Calculated properties

hydroxylated wurtzite ZnO(0001), with 5.6 bridging OH per nm², after replacing 3.7 OH per nm² by F (1.08 nm² cell) was studied in r²SCAN+rVV10 (remark: from a provisional projection; the polar slab has an unscreened field), where its average ICOHP of the F-Zn bonds for added F coordinated to 3 Zn equals -0.98 eV and its ⟨ICOBI⟩(F–Zn), added F, CN_Zn = 3 equals 0.12.